Simulation summary

Na2Yb2Bi2F [I4/mmm, tetragonal] by DFT-r2SCAN → energy of formation -1.39 eV/atom
CsPTeO6 [P312, trigonal] by r²SCAN+rVV10 → energy of formation -1.72 eV/atom
Ca2PtCu [Amm2, orthorhombic] by DFT-r2SCAN → energy of formation -0.61 eV/atom
NaSbSe2 [Fd-3m, cubic] by r²SCAN+rVV10 → energy of formation -0.72 eV/atom
cesium tin tribromide [R3c, rhombohedral] by DFT-r2SCAN → energy of formation -1.36 eV/atom
barium ditelluride [I4/mmm, tetragonal] by DFT-PBE → energy of formation -1.12 eV/atom
FeCoRhSi [F-43m, cubic] by DFT-r2SCAN → energy of formation -0.43 eV/atom
Ba2TcO4 [C2/m, monoclinic] by DFT-HSE06 → energy of formation -2.13 eV/atom
AsCl7 [P21/m, monoclinic] by r²SCAN+rVV10 → energy of formation -0.51 eV/atom
LiBe2BS4 [Pc, monoclinic] by DFT-PBE → energy of formation -0.89 eV/atom
Mn3O2(PO4)2 [P-1, triclinic] by DFT-r2SCAN → energy of formation -2.17 eV/atom
BaHg2ZnSe4 [I222, orthorhombic] by r²SCAN+rVV10 → energy of formation -0.94 eV/atom
NaZnP [P63/mmc, hexagonal] by DFT-r2SCAN → energy of formation -0.55 eV/atom
Zr3Mo2Ga3B [P63/mcm, hexagonal] by DFT-r2SCAN → energy of formation -0.58 eV/atom
Ta3BAs2 [P63/mmc, hexagonal] by DFT-PBE → energy of formation -0.64 eV/atom
Mn3B10 [P-1] by DFT-r2SCAN → energy of formation -0.14 eV/atom
K3SbO4 [I-42m, tetragonal] by DFT-r2SCAN → energy of formation -1.69 eV/atom
CsNi3Sn4Ge [P6/mmm, hexagonal] by DFT-r2SCAN → energy of formation -0.18 eV/atom
Sr2FeTiO6 [R-3m, rhombohedral] by r²SCAN+U → energy of formation -2.82 eV/atom
MgIrGa [Pnma, orthorhombic] by DFT-r2SCAN → energy of formation -0.43 eV/atom
Rb2CdO2 [Pbcn, orthorhombic] by r²SCAN+rVV10 → energy of formation -1.29 eV/atom
BAsO3 [Pc] by DFT-r2SCAN → energy of formation -1.85 eV/atom
AgBiP2Se6 [R-3] by r²SCAN+D4 → energy of formation -0.24 eV/atom
Zr5MnGe3 [P-62m, hexagonal] by DFT-r2SCAN → energy of formation -0.61 eV/atom